## Cs5CuO2Te (space group No. 123), at 1.5 GPa
r²SCAN+D3(BJ)-ATM results
remark: doubtful
static ε_r: 9.1

## SrAl2Te4 (space group No. 97), -2.25% biaxial strain in the (001) plane, other dimensions held
DFT (r2SCAN) results
static ε_r: 10.8